Computed values

With transition-state theory on r2SCAN+rVV10, we obtain for the reaction Hf(MeCp)2Me2 → C14H19Hf* + H* (by C-H scission; Hf(MeCp)2Me2 = dimethylbis(methylcyclopentadienyl)hafnium) at a full inhibitor layer of aniline (bound by aniline → C6H6N* + ½ H2; 1.9 per nm²), less one molecule per cell, on clean ruthenium (0001) surface (1.57 nm² surface unit cell, gas-phase pressure of 10 Pa) (remark: not checked against measurements; assumes that the H is carried off; with estimated vibrations) a base-10 logarithm of the per-site net rate in s⁻¹ at 150 °C, assuming no competing reactions of 4.1, a base-10 logarithm of the per-site net rate in s⁻¹ at 250 °C, assuming no competing reactions of 4.1 and a base-10 logarithm of the per-site net rate in s⁻¹ at 350 °C, assuming no competing reactions of 4.0.
Calculations on H2 adsorbed on amorphous TiO2 with 4.1 OH per nm², carrying the product of O-H* + Mo(MeCp)(CO)2(NO) → O-Mo(CO)2(NO)* + MeCpH (1.46 nm² surface unit cell, gas-phase pressure of 10 Pa) with transition-state theory on rev-vdW-DF2//r2SCAN+rVV10 (remark: not checked against measurements; one patch of a glass that a learned potential made; with estimated vibrations) yield a log10 of the fractional coverage of physisorbed or chemisorbed intact molecules in equilibrium with the gas at 250 °C, not counting reactions of -9.8.
With rev-vdW-DF2//r2SCAN+rVV10, we obtain for the reaction [C4H9S]* + CCTBA → [C4H9S]Co2(CO)5(C6H10)* + CO (CCTBA = dicobalt hexacarbonyl tert-butylacetylene) at a full inhibitor layer of butanethiol (bound by BuSH → C4H9S* + ½ H2; 5.6 per nm²) on TiN (100), bare (A = 1.78 nm² per cell) (remark: not checked against measurements; from a constrained structure, not a true saddle; its electronic state is in doubt; the reference layer relaxed to a lower form) an activation barrier relative to the adsorbed state of 6.60 eV.
With r2SCAN+rVV10, we obtain for an inhibitor layer of trimethoxy(propyl)silane (bound by Si(nPr)(OMe)3 → SiC6H15O3* + ½ H2) on bare cubic TaN(100), distorted (1.54 nm² cell, 0.6 molecules per nm²) (remark: its electronic state is in doubt) an average Si-N distance in the surface bonds of 1.77 Å, an average C-Ta distance in the surface bonds of 2.36 Å, an average O-Ta distance in the surface bonds of 2.17 Å, a mean charge of a molecule's largest adsorbed fragment from Bader analysis of -0.47 e and a shift in the slab cell's dipole moment on inhibitor coverage, relative to the uninhibited surface (positive end towards vacuum counted as positive) of 0.49 e Å.